{"formula": "tetragonal HfO2", "sg": "P42/nmc", "case": "(100)-oriented surface, 14.4-Å-thick slab", "xc": "r²SCAN+D3(BJ)-ATM", "CBM depth below vacuum [eV]": 1.64, "lab value": "HfO2 (phase not stated): electron affinity 2.5 eV"}
{"formula": "tetragonal CaAgCoAs2", "sg": "I-4m2", "case": "(100)-oriented surface, 4.1-Å-thick slab", "xc": "PBEsol", "density of states N(E) averaged over approximately E_F ± 0.2 eV [states/eV per atom]": 0.609}